Computed values

With DFT-LDA, we obtain for PtPdAu2 (P2/m) (-1.5% axial strain in the [100] direction) (remark: doubtful: the average over energy may be far from the value at the Fermi level itself, and can even change the other way) a DOS within ~0.4 eV of EF of 0.620 states/eV per atom.
With DFT-LDA, we obtain for LiPt4Au2Cd (Pmmm) an atomic volume of 15.3 Å^3/atom.
With DFT (PBE), we obtain for rutile GeO2 (P42/mnm) (-1% biaxial strain in the (001) plane) a computed minimum direct energy gap of 1.487 eV. Experimentally, unstrained GeO2 (rutile, P42/mnm) has a band gap of 4.68 eV.
Calculations on B20 PtAl (P213) with LAK yield an atomic volume of 14.7 Å^3/atom.
With DFT (PBEsol), we obtain for Ni2In-type Co2Ge (at a pressure of 4 GPa) a DOS within ~0.2 eV of EF of 1.083 states/eV per atom.
Calculations on ordered Al0.5Ga0.5N (P3m1) (biaxially strained by -2% in the (11-20) plane) with PET-MAD-S 1.6 (machine-learned potential) yield a strain energy per atom of 11.01 meV atom⁻¹ and a mean biaxial stress (tension positive) of -8.141 GPa.
With r2SCAN meta-GGA, we obtain for Mn2As (P4/nmm) a magnetization M of 2.50 μB/atom.
Calculations on cubic SrSnO3 (Pm-3m) (at a pressure of 12 GPa) with DFT (PBE) yield an incompressibility of 198 GPa.